First-principles data

Q: What does HSE06 on r2SCAN geometries give for a Ga atom (bonded to 4 O; to 5 O without the defect; 3.34 Å from the defect) at interstitial H (charge -1; as a hydroxyl; nearest metals Ga at 2.3 Å, Ga at 2.6 Å, In at 2.7 Å, Ga at 2.8 Å and Ga at 3.1 Å) in amorphous In-Ga oxide (In:Ga = 1:5) (remark: such values missed their lab check; a learned potential made the glass; metals trap two of the electrons, and in HSE06 such forms are almost never as stable as charge +1)?
A: The C_Q (e²qQ/h) of ⁷¹Ga is 26.8 MHz.

Task: estimate the DD-PBE0 result for oxygen vacancy in amorphous mixed In–Sn oxide, metal ratio In:Sn = 5:1 (remark: a learned potential made the glass; not checked against measurements; only 5 of 24 sites gave a value; in r2SCAN it would probably ionise first at most sites; a larger cell would probably lower r2SCAN's barrier at most sites).
Answer: std. dev. over sites of the lowest single-hop barrier for the vacancy to move, charge 0 0.37 eV